Calculated properties

| Formula | Symmetry | Method | a-axis lattice constant [angstrom] | Unit-cell edge length b [angstrom] | Cell parameter along the c axis [angstrom] | Theoretical density [g/cm^3] | Average nearest-neighbor distance [angstrom] | Conventional unit-cell parameter β [°] |
|---|---|---|---|---|---|---|---|---|
| monoclinic Si$_{3}$Sn | C2/m | r²SCAN | 13.31 | 4.035 | 7.034 | 3.621 | 2.405 | 99.75 |